Compound; Symmetry; Method; Mean distance from Sr to its 5 nearest neighbours [Å]
SrAl2O4; C2, no. 5; PBEsol; 2.572